DFT results

trigonal BaCaMg4Bi4 (No. 164), (01-11) facet by DFT (r2SCAN) => γ_surf 0.50 J/m^2
orthorhombic Ti2Ag5B2 (No. 59), (001) facet by DFT (r2SCAN) => γ_surf 1.02 J/m^2
orthorhombic Cu2GeTe2S (No. 44), (101) facet by DFT (r2SCAN) => γ_surf 0.28 J/m^2
HfSiO4 (I41/amd), (100) surface by DFT (r2SCAN) => γ_surf 1.16 J/m^2
monoclinic Na2Sn2S3 (No. 8), (021) facet by r²SCAN+rVV10 => γ_surf 0.46 J/m^2
Pd4H3 (Cmmm), (021) surface by DFT (r2SCAN) => γ_surf 0.79 J/m^2
cubic CaLaIn6 (No. 225), (110) facet by DFT (r2SCAN) => γ_surf 0.75 J/m^2
NaPrSnSe3 (Imm2), (103) surface by r²SCAN+rVV10 => γ_surf 0.45 J/m^2
MgHfTaN3 (P-6m2), (10-10) surface by DFT (r2SCAN) => γ_surf 1.96 J/m^2
monoclinic LiIn3GaP3TeS (No. 3), (001) facet by r²SCAN+rVV10 => γ_surf 0.46 J/m^2
Ta5Ga3C (P63/mcm), (11-20) surface by DFT (r2SCAN) => γ_surf 2.46 J/m^2
tetragonal AgMg2AlTe4 (No. 121), (110) facet by DFT (r2SCAN) => γ_surf 0.36 J/m^2
CdZn3Se4 (P21), (20-1) surface by r²SCAN+rVV10 => γ_surf 0.49 J/m^2
tetragonal ZnAuPS4 (No. 82), (101) facet by r²SCAN+rVV10 => γ_surf 0.34 J/m^2
AgInS2 (P41212), (112) surface by DFT (r2SCAN) => γ_surf 0.41 J/m^2
tetragonal MgFe2As2 (No. 115), (001) facet by DFT (r2SCAN) (remark: may be polar) => γ_surf 1.11 J/m^2
tetragonal Os4GaSi3 (No. 123), (001) facet by DFT-PBEsol => γ_surf 2.04 J/m^2
trigonal RbZn2Sb2 (No. 164), (0001) facet by DFT (r2SCAN) => γ_surf 0.39 J/m^2
hexagonal TiTa3N4 (No. 187), (11-20) facet by DFT-PBEsol => γ_surf 2.88 J/m^2
triclinic LiGaGe2Si5As2 (No. 1), (001) facet by r²SCAN+rVV10 (remark: may be polar) => γ_surf 0.82 J/m^2
HgIn2Te2 (P21/m), (012) surface by r²SCAN+rVV10 => γ_surf 0.38 J/m^2
YWB4 (Cmmm), (010) surface by r²SCAN+rVV10 => γ_surf 2.75 J/m^2
hexagonal Mg3Se2S (No. 194), (21-30) facet by r²SCAN+rVV10 => γ_surf 0.81 J/m^2
monoclinic LiBe5NOF12 (No. 8), (010) facet by r²SCAN+rVV10 (remark: perhaps lowered by a distortion) => γ_surf 0.34 J/m^2
tetragonal MgZnSi2As4 (No. 82), (101) facet by DFT (r2SCAN) => γ_surf 0.78 J/m^2
YTaRhIrSb2 (I212121), (100) surface by DFT (r2SCAN) => γ_surf 1.63 J/m^2
Cs2LuGaO4 (P1), (1-11) surface by DFT (r2SCAN) => γ_surf 0.73 J/m^2
hexagonal Ba4Zn3Ga5 (No. 187), (10-14) facet by DFT (r2SCAN) => γ_surf 0.62 J/m^2
CdZn2Ge3As2P4 (Fdd2), (010) surface by DFT (r2SCAN) => γ_surf 0.74 J/m^2
Tc5BeSi2 (I4/mcm), (001) surface by DFT (r2SCAN) => γ_surf 2.37 J/m^2
rhombohedral ordered RuSe1.5S0.5 (No. 148), (02-21) facet by r²SCAN+rVV10 => γ_surf 1.72 J/m^2
orthorhombic LiIn3AlAs3Se2 (No. 44), (100) facet by r²SCAN+rVV10 => γ_surf 0.70 J/m^2